[DFT-r2SCAN] cubic Ba3PbO5 in P-43m, No. 215 (remark: doubtful: the cell is unstable against strain in DFT): elastic stiffness coefficient c11 = 76.44 GPa, elastic stiffness coefficient c12 = 62.49 GPa, elastic stiffness coefficient c44 = -1.98 GPa